Simulation summary

PdMn3Ti4 (P4/mmm, no. 123)
functional: DFT-r2SCAN
remark: doubtful
a-axis lattice constant: 4.304 angstrom
unit cell dimension c: 6.076 angstrom
mass density: 6.825 g/cc
average distance from each atom to its closest neighbor: 2.611 angstrom
minimum first-shell distance around Mn: 2.586 angstrom
longest Mn bond length in the first coordination shell: 2.684 angstrom

Rh5Ni3 (Cmmm)
functional: DFT-PBEsol
net magnetization: 0.33 μB/atom